Calculated properties

According to PBE+D3(BJ), Ga2In2SSe3 (P3m1, no. 156) has an atomic volume of 26.0 Å^3/atom.